With r2SCAN+U, we obtain for FePtO3 (R-3) a heat of formation of -1.02 eV per atom.
Calculations on the W-Co-Pt compound WCoPt (Imm2) with GGA-PBEsol yield a calculated electronic band gap of 0.00 eV.